DFT results

Q: What does r2SCAN give for V3CrP4 in Pm, no. 6?
A: The density of states within about 0.2 eV of the Fermi level is 0.514 states/eV per atom.

Q: What does HSE12 give for AlTaN in P4/nmm, no. 129?
A: The density of states within about 0.2 eV of the Fermi level is 0.248 states/eV per atom.

Q: What does r2SCAN give for Ni2SnSb in P-6m2?
A: The density of states within about 0.2 eV of the Fermi level is 0.477 states/eV per atom and the mean Fermi velocity is 6.776 10⁵ m/s.

Q: What does PBEsol+SOC give for NiAgCuAl in Pmmm?
A: The density of states within about 0.2 eV of the Fermi level is 0.435 states/eV per atom.

Task: estimate the HSE06 result for AuPd2CuSn2 in P3m1 (+1% uniaxial strain along [1-100]).
Answer: density of states within about 0.2 eV of the Fermi level 0.254 states/eV per atom, energy relative to the unstrained cell -0.038 meV/atom and uniaxial stress, positive in tension 0.102 GPa

Q: What does r²SCAN+SOC give for InRhIrTi in I-4m2, no. 119?
A: The density of states within about 0.2 eV of the Fermi level is 0.292 states/eV per atom and the mean Fermi velocity is 6.366 10⁵ m/s.

Task: estimate the HISS result for SnPt5P in P4/mmm, no. 123.
Answer: density of states within about 0.2 eV of the Fermi level 0.275 states/eV per atom

Q: What does PBEsol+SOC give for ordered LaIn0.5Ga0.5 in P4/mmm, no. 123?
A: The density of states within about 0.2 eV of the Fermi level is 0.608 states/eV per atom.